Simulation summary

With HSE06+D3, we obtain for triclinic C8Br8O2Te2 [P-1, no. 2] a mass density of 3.351 g/cm³, an average nearest-neighbor distance ⟨dNN⟩ of 1.684 angstrom, a unit-cell parameter a of 6.168 angstrom, a b-axis lattice constant of 6.346 angstrom, a lattice constant c of 14.47 angstrom and a first-shell ⟨d⟩ at the Br site of 1.919 angstrom.
With r2SCAN meta-GGA, we obtain for rhombohedral CuInHf2O6 (copper indium hafnium oxide) [R3, no. 146] a mass density of 8.448 g/cm³, an average nearest-neighbor distance ⟨dNN⟩ of 2.042 angstrom, a unit-cell parameter a of 5.409 angstrom, a lattice constant c of 14.70 angstrom and an average Hf-site bond length (6 nearest neighbors) of 2.088 angstrom.
Calculations on Hg2CuTi-type GaFeTi2 with DFT (PBEsol) yield a mass density of 6.811 g/cm³, an average nearest-neighbor distance ⟨dNN⟩ of 2.597 angstrom, a unit-cell parameter a of 5.998 angstrom and an average Ti-site bond length (8 nearest neighbors) of 2.597 angstrom.
With r2SCAN meta-GGA, we obtain for orthorhombic Rh-Cu-Al compound RhCu2Al4 [Cmmm, no. 65] a mass density of 5.625 g/cm³, an average nearest-neighbor distance ⟨dNN⟩ of 2.526 angstrom, a unit-cell parameter a of 6.086 angstrom, a b-axis lattice constant of 8.075 angstrom, a lattice constant c of 4.060 angstrom and an average Rh-site bond length (12 nearest neighbors) of 2.650 angstrom.
With r2SCAN meta-GGA, we obtain for tetragonal Be2SnPbP4 (beryllium tin lead phosphide) [I-4, no. 82] a mass density of 4.767 g/cm³, an average nearest-neighbor distance ⟨dNN⟩ of 2.286 angstrom, a unit-cell parameter a of 5.450 angstrom, a lattice constant c of 10.97 angstrom and an average P-site bond length (2 nearest neighbors) of 2.198 angstrom.
With r2SCAN meta-GGA, we obtain for orthorhombic Mg2Cd2ZnTe5 (magnesium cadmium zinc telluride) [Imm2, no. 44] a mass density of 4.879 g/cm³, an average nearest-neighbor distance ⟨dNN⟩ of 2.765 angstrom, a unit-cell parameter a of 4.540 angstrom, a b-axis lattice constant of 4.547 angstrom, a lattice constant c of 32.21 angstrom and an average Te-site bond length (4 nearest neighbors) of 2.786 angstrom.
With r2SCAN meta-GGA, we obtain for CuAgSb2Se4 [Pmn21] a mass density of 5.928 g/cm³, an average nearest-neighbor distance ⟨dNN⟩ of 2.506 angstrom, a unit-cell parameter a of 4.033 angstrom, a b-axis lattice constant of 6.500 angstrom, a lattice constant c of 15.62 angstrom and a first-shell ⟨d⟩ at the Se site of 2.600 angstrom.
With r2SCAN+D3(BJ), we obtain for monoclinic InPTe [C2/m, no. 12] a mass density of 5.269 g/cm³, an average nearest-neighbor distance ⟨dNN⟩ of 2.582 angstrom, a unit-cell parameter a of 13.19 angstrom, a b-axis lattice constant of 3.973 angstrom, a lattice constant c of 7.715 angstrom and a conventional unit-cell parameter β of 121.5 deg.
With r2SCAN meta-GGA, we obtain for hexagonal Mg-Pd-Ga-Al compound Mg4Pd2GaAl [P-62m, no. 189] a mass density of 4.721 g/cm³, an average nearest-neighbor distance ⟨dNN⟩ of 2.688 angstrom, a unit-cell parameter a of 7.592 angstrom and a lattice constant c of 8.599 angstrom.
With DFT (PBEsol), we obtain for monoclinic La2Mn2Al2C (lanthanum manganese aluminum carbide) [C2/m, no. 12] ((010)-layered antiferromagnetic order) a mass density of 5.681 g/cm³ and an average nearest-neighbor distance ⟨dNN⟩ of 2.264 angstrom.
Calculations on monoclinic W-Mo compound W2Mo3 [C2/m, no. 12] with r2SCAN meta-GGA yield a mass density of 13.77 g/cm³, an average nearest-neighbor distance ⟨dNN⟩ of 2.736 angstrom, a unit-cell parameter a of 13.03 angstrom, a b-axis lattice constant of 4.478 angstrom, a lattice constant c of 2.737 angstrom and a conventional unit-cell parameter β of 98.06 deg.
Calculations on tetragonal Y-Sc-Pt compound YSc4Pt5 [P4/mmm, no. 123] with r2SCAN meta-GGA yield a mass density of 11.21 g/cm³, an average nearest-neighbor distance ⟨dNN⟩ of 2.842 angstrom, a unit-cell parameter a of 3.345 angstrom, a lattice constant c of 16.48 angstrom and a first-shell ⟨d⟩ at the Pt site of 3.029 angstrom.
With r2SCAN meta-GGA, we obtain for orthorhombic BaCa4Bi2O2 (barium calcium bismuth oxide) [Pmm2, no. 25] a mass density of 5.208 g/cm³, an average nearest-neighbor distance ⟨dNN⟩ of 2.610 angstrom, a unit-cell parameter a of 4.856 angstrom, a b-axis lattice constant of 5.024 angstrom, a lattice constant c of 9.770 angstrom and an average Ba-site bond length (2 nearest neighbors) of 2.564 angstrom.
With HSE06 hybrid DFT, we obtain for Mg2HgSSe2 [Cmc21] a mass density of 4.663 g/cm³, an average nearest-neighbor distance ⟨dNN⟩ of 2.509 angstrom, a unit-cell parameter a of 12.57 angstrom, a b-axis lattice constant of 7.270 angstrom, a lattice constant c of 6.844 angstrom and an average Mg-site bond length (4 nearest neighbors) of 2.541 angstrom.
With r2SCAN meta-GGA, we obtain for K2HgSnS2Te2 [Fmm2] a mass density of 3.959 g/cm³, an average nearest-neighbor distance ⟨dNN⟩ of 2.701 angstrom, a unit-cell parameter a of 8.444 angstrom, a b-axis lattice constant of 9.109 angstrom, a lattice constant c of 15.64 angstrom and an average K-site bond length (4 nearest neighbors) of 3.246 angstrom.
With DFT (PBEsol), we obtain for orthorhombic Co-Ni-Cu compound CoNiCu3 [Fmm2, no. 42] (Fmm2-type ordering) a mass density of 9.359 g/cm³, an average nearest-neighbor distance ⟨dNN⟩ of 2.447 angstrom, a unit-cell parameter a of 3.538 angstrom, a b-axis lattice constant of 10.53 angstrom and a lattice constant c of 17.62 angstrom.
With r2SCAN meta-GGA, we obtain for orthorhombic Mn-Ir compound Mn5Ir [Amm2, no. 38] a mass density of 11.60 g/cm³, an average nearest-neighbor distance ⟨dNN⟩ of 2.448 angstrom, a unit-cell parameter a of 4.011 angstrom, a b-axis lattice constant of 2.556 angstrom, a lattice constant c of 13.04 angstrom and an average Ir-site bond length (12 nearest neighbors) of 2.541 angstrom.
With r2SCAN meta-GGA, we obtain for monoclinic AuSn2Sb3 (gold tin antimonide) [Cm, no. 8] (Imm2-type ordering) a mass density of 6.532 g/cm³ and an average nearest-neighbor distance ⟨dNN⟩ of 2.733 angstrom.
With DFT (PBEsol), we obtain for orthorhombic BaNi2O3 (barium nickel oxide) [Cmmm, no. 65] a mass density of 5.895 g/cm³, an average nearest-neighbor distance ⟨dNN⟩ of 1.994 angstrom, a unit-cell parameter a of 3.733 angstrom, a b-axis lattice constant of 11.51 angstrom, a lattice constant c of 3.969 angstrom and an average Ni-site bond length (4 nearest neighbors) of 1.863 angstrom.
With r2SCAN meta-GGA, we obtain for tetragonal Zr-Au-Al compound ZrAu6Al [P4/mmm, no. 123] a mass density of 15.19 g/cm³, an average nearest-neighbor distance ⟨dNN⟩ of 2.870 angstrom, a unit-cell parameter a of 4.285 angstrom, a lattice constant c of 7.739 angstrom and an average Au-site bond length (12 nearest neighbors) of 2.935 angstrom.
Calculations on trigonal WTa2Si3C6 [P3m1, no. 156] with r2SCAN meta-GGA yield a mass density of 8.096 g/cm³, an average nearest-neighbor distance ⟨dNN⟩ of 1.954 angstrom, a unit-cell parameter a of 3.186 angstrom, a lattice constant c of 16.38 angstrom and an average Ta-site bond length (4 nearest neighbors) of 2.065 angstrom.
Calculations on monoclinic Ni-Cu compound NiCu6 [C2/m, no. 12] with DFT (PBEsol) yield a mass density of 9.366 g/cm³, an average nearest-neighbor distance ⟨dNN⟩ of 2.490 angstrom, a unit-cell parameter a of 8.313 angstrom, a b-axis lattice constant of 2.508 angstrom, a lattice constant c of 7.519 angstrom and a conventional unit-cell parameter β of 95.71 deg.
With HSE06 hybrid DFT, we obtain for cubic BeZn3Se4 (beryllium zinc selenide) [P-43m, no. 215] ([001] axis strained uniaxially by -1.5%) a mass density of 5.051 g/cm³, an average nearest-neighbor distance ⟨dNN⟩ of 2.337 angstrom, a shortest Se–neighbor distance in the first coordination shell of 2.266 angstrom, a maximum first-shell bond length around selenium of 2.457 angstrom and an average transverse strain of 0.530 %.
With r2SCAN meta-GGA, we obtain for Ag9Cu [Pmmm] a mass density of 10.25 g/cm³ and an average nearest-neighbor distance ⟨dNN⟩ of 2.818 angstrom.